First-principles data

At the r²SCAN, for the best-conducting or the mean polarisation level, Ta<sub>4</sub>Ag<sub>7</sub>Al<sub>29</sub> (P4/mmm) shows an energy of the lowest-lying plasmon mode for the most conducting or the mean polarization of 16.19 eV.
According to r²SCAN, for the best-conducting or the mean polarisation, RbBa3O2 (P21/m) has an energy of the lowest-lying plasmon mode for the most conducting or the mean polarization of 2.07 eV.
At the r²SCAN, for the best-conducting or the mean polarisation level, Ba4TiTa3O12 (P4/mmm) shows an energy of the lowest-lying plasmon mode for the most conducting or the mean polarization of 1.94 eV.
According to r²SCAN, for the best-conducting or the mean polarisation, Li<sub>2</sub>Cu<sub>9</sub>NiGa<sub>4</sub>S<sub>16</sub> (I-42m) (wavelength: 555, thickness: 200) has an energy of the lowest-lying plasmon mode for the most conducting or the mean polarization of 2.02 eV.
According to r²SCAN, for the best-conducting or the mean polarisation, Na<sub>3</sub>IrB (P4/nmm) (remark: above a zero of ε1 at 3.32 eV that is too damped to count) has an energy of the lowest-lying plasmon mode for the most conducting or the mean polarization of 8.57 eV.
According to r²SCAN, for the best-conducting or the mean polarisation, Sc<sub>4</sub>NbOs<sub>4</sub>Rh (P4/m) (remark: above a zero of ε1 at 1.40 eV that is too damped to count) has an energy of the lowest-lying plasmon mode for the most conducting or the mean polarization of 13.10 eV.
According to r²SCAN, for the best-conducting or the mean polarisation, AuCdIn (R-3m) has an energy of the lowest-lying plasmon mode for the most conducting or the mean polarization of 8.19 eV.
According to r²SCAN, for the best-conducting or the mean polarisation, Mg<sub>4</sub>Ag<sub>3</sub> (I4/mmm) has an energy of the lowest-lying plasmon mode for the most conducting or the mean polarization of 8.85 eV.